Crystal & Space group & Case & Functional & Remark & Result \\
\hline
orthorhombic scandium digermanide & Cmcm, No. 63 & +2% biaxial (001) strain at constant perpendicular cell length & HSE12s & - & density of states within about 0.2 eV of the Fermi level 0.377 states/eV per atom; energy relative to the unstrained cell 8.722 meV/atom; mean in-plane stress, positive in tension 3.638 GPa \\
cubic Mg$_2$Sc$_6$N & Fm$\bar{3}$m, No. 225 & - & MS1 & - & density of states within about 0.2 eV of the Fermi level 0.847 states/eV per atom \\
hexagonal TiCuGe & P$\bar{6}$2m, No. 189 & lattice fixed to that of TiPdGe & r2SCAN-L & - & density of states within about 0.2 eV of the Fermi level 1.068 states/eV per atom \\
tetragonal RuIr$_2$ & I4/mmm, No. 139 & lattice fixed to that of RuPt$_2$ & PBEsol & - & density of states within about 0.2 eV of the Fermi level 0.892 states/eV per atom; mean Fermi velocity 6.167 10⁵ m/s; Drude plasma energy (mean over directions) 8.775 eV; Drude plasma energy (in the basal plane) 9.181 eV; Drude plasma energy (along c) 7.901 eV; resistivity times mean free path, ρλ (mean over directions) 4.711 10⁻¹⁶ Ω m² \\
tetragonal MgAuZn$_2$Se$_4$ & I$\bar{4}$2m, No. 121 & +1.2% (001) biaxial strain & LDA & - & density of states within about 0.2 eV of the Fermi level 0.633 states/eV per atom \\
rhombohedral LaPd$_2$Ga & R$\bar{3}$m, No. 166 & - & r²SCAN & - & density of states within about 0.2 eV of the Fermi level 0.521 states/eV per atom; mean Fermi velocity 5.681 10⁵ m/s; Drude plasma energy (mean over directions) 5.370 eV; Drude plasma energy (in the basal plane) 6.022 eV; Drude plasma energy (along c) 3.741 eV; resistivity times mean free path, ρλ (mean over directions) 11.74 10⁻¹⁶ Ω m² \\
trigonal ReNb$_2$S$_2$Se$_4$ & P3m1, No. 156 & - & r2SCAN+rVV10+SOC & - & density of states within about 0.2 eV of the Fermi level 0.618 states/eV per atom; largest spin moment on one atom 0.837 μB; largest orbital moment on one atom, in size 0.239 μB \\
rhombohedral Si$_3$C & R3m, No. 160 & pressurized to 10 GPa & vdW-DF2 & - & density of states within about 0.2 eV of the Fermi level 0.130 states/eV per atom \\
orthorhombic Ti$_3$NbCN$_3$ & Pmm2, No. 25 & - & LAK & - & density of states within about 0.2 eV of the Fermi level 0.377 states/eV per atom \\
tetragonal HfAg$_2$ & P4/nmm, No. 129 & pressurized to 2.5 GPa & rev-vdW-DF2 & doubtful & density of states within about 0.2 eV of the Fermi level 0.363 states/eV per atom \\
trigonal TaCrSiC$_3$ & P3m1, No. 156 & lattice fixed to that of TaMoSiC$_3$ & LAK & - & density of states within about 0.2 eV of the Fermi level 0.284 states/eV per atom; spin polarisation near the Fermi level -35.30 %; largest spin moment on one atom 2.587 μB \\
hexagonal Y$_3$RhIn$_2$Al$_3$ & P$\bar{6}$2m, No. 189 & - & HSE06 & doubtful & density of states within about 0.2 eV of the Fermi level 0.308 states/eV per atom \\